Calculated properties

formula, symmetry, system, functional, cubic forces at classical thermal displacements percent of harmonic, four phonon percent of heat carrying phonons scattering, tunnelling percent of conductivity
HfRuTe, F-43m, at 300 K, DFT (r2SCAN), 13, 3, 0.00
Al₄S₇Sr, No. 31, 600 K, DFT (r2SCAN), 24, 23, 49
La₄N₂S₃, No. 12, 300 K, r²SCAN+rVV10, 15, 7, 2
CaB2S4, Cccm, at 300 K, DFT (r2SCAN), 15, 7, 3
GdAlO3, R-3c, at 600 K, DFT (r2SCAN), 17, 25, 23
wurtzite-derived N₃PZn₂, -, 600 K, DFT (r2SCAN), 19, 10, 3
Cu₂O₅Pr₂, No. 55, 300 K, DFT (r2SCAN), 16, 9, 19
Ca4P2Te, I-42d, at 300 K, r²SCAN+rVV10, 17, 7, 15
AgAlGeS4, I-4, at 600 K, DFT (r2SCAN), 26, 30, 17
Ga₂Se₂Te, No. 109, 600 K, r²SCAN+rVV10, 26, 20, 7
Ga4As3N, P-43m, at 600 K, DFT (r2SCAN), 23, 17, 2
BiTe₃Y, No. 11, 600 K, r²SCAN+rVV10, 30, 14, 15